First-principles data

ordered ScSe0.2S0.8 (Immm)
functional: PET-OMAD-S (machine-learned potential)
G_VRH: 53.70 GPa
Hill-averaged Young's modulus: 136.4 GPa
polycrystalline Poisson's ratio ν (Hill average): 0.270
longitudinal wave velocity of the polycrystalline aggregate: 6.459 km s⁻¹
polycrystalline transverse sound velocity: 3.624 km s⁻¹
θD^el: 462.1 K

HfTaTeSSe2 (Pm), -1.2% biaxial strain in the (001) plane
functional: r2SCAN+rVV10
DOS near EF (about ±0.4 eV): 0.410 states/eV per atom
E(ε) − E(0): 3.279 meV per atom
mean in-plane normal stress in the tension-positive convention: -1.911 GPa

YAgMo2O8 (P-3m1)
functional: PET-MAD-S 1.6+D3(BJ) (machine-learned potential)
mean atomic volume: 16.6 Å³ per atom

BiRu2O6 (P-31m)
functional: DFT (PBEsol)
mean atomic volume: 12.5 Å³ per atom

WMoIr2Ru4 (Amm2)
functional: DFT (PBEsol)
calculated density: 15.91 g/cm3
⟨dNN⟩: 2.673 angstrom
unit-cell parameter a: 4.339 angstrom
b-axis length: 5.440 angstrom
c-axis length: 9.450 angstrom
average distance from the Ru site to its 12 nearest neighbors: 2.700 angstrom

Ge3Hg3Se5Te (C2/m)
functional: r2SCAN meta-GGA
calculated density: 7.826 g/cm3
⟨dNN⟩: 2.814 angstrom
unit-cell parameter a: 12.80 angstrom
b-axis length: 5.763 angstrom
c-axis length: 8.124 angstrom
conventional-cell β: 108.1 deg

Al4GaBAs6 (P3m1)
functional: DFT (PBEsol)
remark: without LO-TO splitting
top zone-centre optical mode: 628 1/cm

W2Ca6N6O (R-3), under 9 GPa
functional: r2SCAN meta-GGA
absorption edge at α = 10 μm⁻¹: 1.931 eV
reflectance at 589 nm: 27.36 %
n(589 nm): 3.006
Im(ñ) at 589 nm: 0.710
n(193 nm): 1.978
Im(ñ) at 193 nm: 1.452

KCs2HTe2O8 (C2/m)
functional: PBEsol+D3(BJ)
remark: doubtful: it includes the strain energy of another functional's geometry
ΔEf: -1.36 eV atom⁻¹

ordered BaSrSi0.5Ge0.5 (P-4m2)
functional: vdW-DF-C09
c33: 59.15 GPa
c44: 6.36 GPa
polycrystalline Poisson's ratio ν (Hill average): 0.325
longitudinal wave velocity of the polycrystalline aggregate: 3.296 km s⁻¹
polycrystalline transverse sound velocity: 1.679 km s⁻¹
θD^el: 165.8 K

AgPt6Zr (Cmmm), atomic ordering with Cmmm symmetry
functional: SevenNet-l3i5 (machine-learned potential)
G_VRH: 58.87 GPa
Hill-averaged Young's modulus: 161.8 GPa
highest Γ-point phonon frequency of the simulation cell: 194.7 1/cm
energy relative to the ordered P4/mmm structure: -6.064 meV per atom
polycrystalline Poisson's ratio ν (Hill average): 0.375
longitudinal wave velocity of the polycrystalline aggregate: 4.110 km s⁻¹

Ni7Pt (P-6m2)
functional: PBEsol+DMFT
maximum PM-phase persistent d-shell moment: 0.440 μB
largest equal-time local magnetic moment of any d shell: 1.049 μB
m*/m_band: 2.250

InMn5 (Cmmm), -2% [010] uniaxial strain
functional: r2SCAN meta-GGA
remark: doubtful: it relaxed to a cell whose proportions differ from the given one's by over 8%
net magnetization: 3.10 μ_B/atom

anti-rutile dititanium nitride, -4.5% [001] uniaxial strain
functional: r2SCAN+D3(BJ)
DOS near EF (about ±0.2 eV): 0.437 states/eV per atom
E(ε) − E(0): 36.54 meV per atom
uniaxial stress (tension positive): -22.09 GPa

Sn4SO7 (R3), +4.5% shear strain between [0001] and [1-100]
functional: HSE06 hybrid DFT
⟨dNN⟩: 2.102 angstrom
d_min(S–first shell): 2.380 angstrom
first-shell S bond distance (max.): 2.385 angstrom

ordered Ge0.6Sn0.4Se0.2Te0.8 (Imm2), (001)-plane biaxial strain: +3%
functional: SevenNet-l3i5 (machine-learned potential)
mean atomic volume: 30.4 Å³ per atom

arsenic pentachloride (C2/m), under 1 GPa
functional: r2SCANh
calculated VBM–CBM gap: 2.23 eV

WTl6O12 (R-3), sheared by +2.25% between the [11-20] and [0001] axes
functional: DFT-LDA
calculated minimum direct band gap: 0.240 eV

ordered Si0.5Ge0.5 (Pnnm)
functional: WC
calculated VBM–CBM gap: 0.46 eV
measured: Si0.5Ge0.5 (alloy, amorphous): optical gap = 1.43 eV (film, hydrogenated a-Si,Ge:H, about 50 at.% Ge, magnetron sputtered, Tauc plot)

Y5Ge3 (P63/mcm)
functional: r2SCAN meta-GGA
calculated VBM–CBM gap: 0.00 eV
measured: band gap = 0 eV (metallic, no gap)

Au3V (Pm-3m)
functional: DFT (PBEsol)
remark: without LO-TO splitting
top zone-centre optical mode: 174 1/cm

Pd2ScBaSb2 (P-3m1)
functional: MS-PBEl
DOS near EF (about ±0.2 eV): 0.376 states/eV per atom

ordered IrNiGe1.5Si0.5 (Pm), (010)-plane biaxial strain: -1.5%
functional: DFT (PBEsol)
mean atomic volume: 14.0 Å³ per atom

Y2Mo2O7 (Fd-3m)
functional: DFT (PBEsol)
DOS near EF (about ±0.4 eV): 0.303 states/eV per atom
spin polarization ratio near the Fermi energy: 83.36 %
largest on-site spin moment: 1.073 μB